{"compound": "Pt2ZnGa2", "space_group": "P-3m1", "system": "Ag substituting for Zn, 1 in 6", "method": "r²SCAN", "substitution energy E_sub [eV]": 1.15}
{"compound": "LaNi4Cu", "space_group": "#216", "system": "Ag_{Cu} center, 1 out of 4", "method": "GGA-PBEsol", "substitution energy E_sub [eV]": -0.19}
{"compound": "chalcopyrite CdGeP2", "system": "Fe_{Cd} center, 1 out of 8", "method": "TM", "remark": "doubtful: it includes the strain energy of another functional's geometry", "substitution energy E_sub [eV]": 0.93}
{"compound": "Sc4AgZn", "space_group": "#123", "system": "Cd_{Zn} center, 1 out of 4", "method": "GGA-PBEsol", "substitution energy E_sub [eV]": 0.25}
{"compound": "V2CS", "space_group": "P63/mmc", "system": "Zr substituting for V, 1 in 16", "method": "WC", "remark": "doubtful: it includes the strain energy of another functional's geometry", "substitution energy E_sub [eV]": -0.65}
{"compound": "Hf5C3Sn2", "space_group": "#12", "system": "P_{C} center (site 2 of 2), 1 out of 9", "method": "optPBE-vdW", "remark": "doubtful: it includes the strain energy of another functional's geometry", "substitution energy E_sub [eV]": 0.80}
{"compound": "Ag3PSe4", "space_group": "#31", "system": "Cr_{P} center, 1 out of 4", "method": "MACE-MPA-0 (machine-learned potential)", "substitution energy E_sub [eV]": -0.31}
{"compound": "cubic perovskite SrFeO3", "space_group": "Pm-3m", "system": "Sb substituting for Fe, 1 in 7", "method": "GGA-PBEsol", "substitution energy E_sub [eV]": -0.09}
{"compound": "Ca3N", "space_group": "#193", "system": "O_{N} center, 1 out of 6", "method": "MACE-MPA-0 (machine-learned potential)", "substitution energy E_sub [eV]": -3.57}
{"compound": "B20 RuSi", "system": "Au_{Si} center, 1 out of 16", "method": "r²SCAN", "substitution energy E_sub [eV]": 3.67}
{"compound": "Nb4Mo3Cr", "space_group": "#123", "system": "Zr_{Nb} center (8-fold site), 1 out of 16", "method": "GGA-PBEsol", "substitution energy E_sub [eV]": 0.45}
{"compound": "zinc-blende InN", "system": "Ru_{In} center, 1 out of 16", "method": "MACE-MPA-0 (machine-learned potential)", "substitution energy E_sub [eV]": 2.63}
{"compound": "cubic BaSnO3", "system": "Ru_{Sn} center, 1 out of 8", "method": "mBEEF", "remark": "doubtful: it includes the strain energy of another functional's geometry", "substitution energy E_sub [eV]": 2.89}
{"compound": "Ti6Cr2C3N5", "space_group": "#1", "system": "F_{N} center (site 4 of 5), 1 out of 10", "method": "GGA-PBEsol", "substitution energy E_sub [eV]": -0.50}
{"compound": "LaPdGa", "space_group": "#187", "system": "Al_{Ga} center, 1 out of 12", "method": "optB88-vdW", "remark": "doubtful: it includes the strain energy of another functional's geometry", "substitution energy E_sub [eV]": 0.18}
{"compound": "CdHgZn2S4", "space_group": "#6", "system": "Cu_{Cd} center, 1 out of 4", "method": "GGA-PBEsol", "remark": "doubtful", "substitution energy E_sub [eV]": 1.11}